DFT results

alpha-alumina in R-3c, complex formed by a C dopant on an O site and a Ge dopant on an Al site, charge 0, spin 1/2, about C1 symmetry, nucleus: Al with 5 O at 1.85 to 2.03 Å and 1 C at 2.00 Å, 2.0 Å from the atom with the most spin / HSE06 (remark: the isotropic part lacks core polarization) / principal ²⁷Al hyperfine value (smallest in size): 22.2 MHz / principal ²⁷Al hyperfine value (middle in size): 22.5 MHz / principal ²⁷Al hyperfine value (largest in size): 36.7 MHz
wurtzite aluminum nitride in P6$_{3}$mc, Na dopant on an Al site, charge +2, spin 1, about C3v symmetry, nucleus: Al with 4 N at 1.89 Å, 6.08 Å from the atom with the most spin / HSE06 (remark: the ground state is unsure; may be spin-contaminated; the isotropic part lacks core polarization) / principal ²⁷Al hyperfine value (smallest in size): -4.77 MHz / principal ²⁷Al hyperfine value (middle in size): -4.77 MHz / principal ²⁷Al hyperfine value (largest in size): -5.15 MHz